PBEsol with ACBN0's U's predicts that CuAg2AsSe4 (space group I-4) has an average ACBN0 Hubbard U on the p orbitals of the most electronegative anion of 1.7 eV.
PBEsol with ACBN0's U's predicts that CuRbO2 (space group Cmcm) has an average ACBN0 Hubbard U on the p orbitals of the most electronegative anion of 3.9 eV.